DFT results

* monoclinic gallium oxide, Sn–Li defect pair (SnGa–LiGa), charge 0, spin 1/2, on the Ga site with 6 O at a mean 2.00 Å and the Ga site with 6 O at a mean 2.00 Å, about C1 symmetry, nucleus: O with 2 Ga at 1.90 to 2.05 Å and 1 Li at 2.15 Å, with the most spin: HSE06 PAW-sphere p spin population of the atom 0.707 electrons
* monoclinic hafnium oxide (space group P2$_1$/c), Ba-for-Hf substitution (BaHf), charge -1, spin 1/2, about C1 symmetry, nucleus: O with 2 Hf at 2.00 to 2.06 Å, 1 O at 2.04 Å and 1 Ba at 2.45 Å, 2.04 Å from the atom with the most spin: HSE06 (remark: this charge is never the stable one) PAW-sphere p spin population of the atom 0.380 electrons
* ordered Hf$_{0.5}$Zr$_{0.5}$O$_2$ (space group Pc), Y–Ti defect pair (YZr–TiHf), polar orthorhombic phase, Hf and Zr in alternate (001) planes, charge 0, spin 1/2, about C1 symmetry, nucleus: O with 2 Hf at 2.02 to 2.19 Å and 1 Zr at 2.16 Å, 4.96 Å from the atom with the most spin: HSE06 (remark: a lower, rearranged state exists) PAW-sphere p spin population of the atom 0.020 electrons
* theta-Al2O3 (space group C2/m), N on O's site next to N on O's site, charge -1, spin 1/2, on the O site with 3 Al at a mean 1.79 Å and the O site with 3 Al at a mean 1.79 Å, about C2h symmetry, nucleus: N with 3 Al at 1.78 to 1.85 Å, part of the defect and with the most spin, mean of 2 alike: HSE06 (remark: this charge is never the stable one) PAW-sphere p spin population of the atom 0.317 electrons